DFT results

Crystal & System & Functional & Remark & Net Ru growth per cycle (200 °C) [atoms/nm²] & Net Ru growth per cycle (300 °C) [atoms/nm²] & Net Ru growth per cycle (400 °C) [atoms/nm²] \\
\hline
AB-type Ru-on-Ru(0001) thermal ALD (A = Ru(acac)3, B = O2) & doses: 10 Pa for 2 s then 100 Pa for 10 s, with 5 s purges, acac: acetylacetonate & a mean-field microkinetic model on optB88-vdW//rev-vdW-DF2 (worse than guessing on published processes) & this model missed its lab check; the model has no sink for the precursor's carbon, so any that stays limits growth; self-limited growth & 1.1 & 1.3 & 1.5 \\